{"compound": "cubic BaTiO3", "space_group": "Pm-3m", "system": "+4.5% uniaxial strain along [001]", "method": "PBE", "remark": "doubtful", "hole effective mass mh* harmonically averaged over directions [m_0]": 1.190}